Computed values

We ran DD-r2SCANH with spin-orbit coupling on wolframite InTaO4 (space group P2/c, monoclinic) and found that its DD-r²SCANH direct–fundamental gap difference E_g,dir − E_g is 0.18 eV.

We ran DD-r2SCANH with spin-orbit coupling on LaCu3Te3 (space group R-3, rhombohedral) and found that its DD-r²SCANH direct–fundamental gap difference E_g,dir − E_g is 0.51 eV.

We ran DD-r2SCANH with spin-orbit coupling on InPaF6 (space group Cmme, orthorhombic) and found that its DD-r²SCANH direct–fundamental gap difference E_g,dir − E_g is 0.00 eV.

We ran DD-r2SCANH with spin-orbit coupling on K4Tl2SCl4 (space group P4/mnc) and found that its DD-r²SCANH direct–fundamental gap difference E_g,dir − E_g is 0.00 eV.

When RbP3O8 (space group C2) is calculated with DD-r2SCANH with spin-orbit coupling, the DD-r²SCANH direct–fundamental gap difference E_g,dir − E_g is 0.02 eV.

When Si3O4Br2Cl2 (space group I-4, tetragonal) is calculated with DD-r2SCANH with spin-orbit coupling, the DD-r²SCANH direct–fundamental gap difference E_g,dir − E_g is 0.03 eV.

We ran DD-r2SCANH with spin-orbit coupling on α-NaFeO2-type SrHfN2 (space group R-3m) and found that its DD-r²SCANH direct–fundamental gap difference E_g,dir − E_g is 0.62 eV.

When KLiSiF6 (space group P63mc) is calculated with DD-r2SCANH, the DD-r²SCANH direct–fundamental gap difference E_g,dir − E_g is 0.00 eV.